tetragonal AlKF4 in No. 127
functional: r2SCAN, of the electrons alone, at long wavelengths
birefringence δ: 0.011
refractive index n: 1.397

cubic AlCs3F6 in No. 225
functional: HSE06, of the electrons alone, at long wavelengths
birefringence δ: 0.000
refractive index n: 1.460

orthorhombic BiCaO2I in No. 63
functional: HSE06, of the electrons alone, at long wavelengths
birefringence δ: 0.122
refractive index n: 2.140

monoclinic Bi2LuS4Cl in No. 12
functional: r2SCAN, of the electrons alone
birefringence δ: 0.267
refractive index n: 2.872

rhombohedral SnCaTe2 in No. 166
functional: r2SCAN, of the electrons alone, at long wavelengths
birefringence δ: 0.287
refractive index n: 3.300

orthorhombic Cu2PbCaTe3 in No. 62
functional: r2SCAN, of the electrons alone, at long wavelengths
birefringence δ: 0.384
refractive index n: 3.465

LiClO2 in P42/ncm
functional: r2SCAN, of the electrons alone, at long wavelengths
birefringence δ: 0.049
refractive index n: 1.606

trigonal ThLi2P2 in No. 164
functional: HSE06+D3, of the electrons alone, at long wavelengths
birefringence δ: 0.467
refractive index n: 3.062

tetragonal HfCu4S4 in No. 121
functional: r2SCAN, of the electrons alone, at long wavelengths
birefringence δ: 0.037
refractive index n: 2.786

orthorhombic KGe3P3 in No. 26
functional: r2SCAN, of the electrons alone, at long wavelengths
birefringence δ: 0.783
refractive index n: 2.716

rhombohedral ScTlO2 in No. 166
functional: r2SCAN, of the electrons alone, at long wavelengths
birefringence δ: 0.499
refractive index n: 2.831

BaAg2Se2 in I41/amd
functional: r2SCAN, of the electrons alone, at long wavelengths
birefringence δ: 0.061
refractive index n: 2.427

AlCl3 in C2/m
functional: r2SCAN, of the electrons alone
birefringence δ: 0.098
refractive index n: 1.728
lab value: refractive index = 1.56 (at 589 nm)

tetragonal SrCs2Cl4 in No. 139
functional: r2SCAN, of the electrons alone
birefringence δ: 0.002
refractive index n: 1.684

monoclinic Zn2NH2F3 in No. 8
functional: r2SCAN, of the electrons alone, at long wavelengths
birefringence δ: 0.065
refractive index n: 1.577

AgSb2Se3Cl in C2/m
functional: r2SCAN, of the electrons alone, at long wavelengths
birefringence δ: 1.076
refractive index n: 3.328